Calculated properties

When B diffusion in the Σ9 symmetric tilt grain boundary of fcc Rh with (114) boundary plane and [1-10] tilt axis is calculated with RPBE (remark: the same calculation in r2SCAN missed its lab check), the activation energy for diffusion along [1-10] (including any defect formation energy) is 0.87 eV, the activation energy for diffusion along [22-1] (including any defect formation energy) is 2.01 eV, the activation energy in the easiest direction minus the bulk value is -1.17 eV and the activation energy in the easiest direction minus the bulk value, plus the segregation energy is -1.69 eV.